Within PET-MAD-S 1.6 (machine-learned potential), NaBaLaBr6 (space group P3) (-0.5% biaxial strain in the (0001) plane) is found to have a volume of 30.5 Å³ per atom.

SnBr2 (space group Pnma, no. 62) (-3% axial strain in the [001] direction) was studied in rev-vdW-DF2, where its hole mass (harmonic mean over directions) equals 0.769 m_e, its energy relative to the unstrained cell equals 1.119 meV/atom and its uniaxial stress, positive in tension equals -0.402 GPa.

Within PBEsol, WNi4Ag3 (space group I4/mmm, no. 139) is found to have a volume of 13.3 Å³ per atom.

Cd3Be5S4Se4 (space group P3m1, no. 156) (pressurized to 12 GPa) was studied in r2SCAN+D4, where its calculated band gap equals 0.89 eV.

Within revPBE0, Y2SiCrO8 (space group I-4) is found to have a calculated smallest direct gap of 2.834 eV and a median energy of the optical transitions of 8.626 eV.

Within r2SCAN, SrSn3Ti4O12 (space group Amm2, no. 38) (pressurized to 4 GPa) is found to have a lattice constant a of 7.703 Å, a lattice constant b of 7.660 Å, a lattice constant c of 8.361 Å, a density of 5.569 g/cm³, a mean distance to the nearest neighbour of 1.964 Å and a shortest distance from Sn to its first shell of neighbours of 2.275 Å.

Within r2SCAN, BaNaBiS3 (space group P2_1/m, no. 11) is found to have a calculated band gap of 1.62 eV.

Ba8Cu3Au3Zn2 (space group Fmm2, no. 42) (Fmm2-ordered, unlike-pair fraction 25%) was studied in PBEsol, where its volume equals 31.9 Å³ per atom.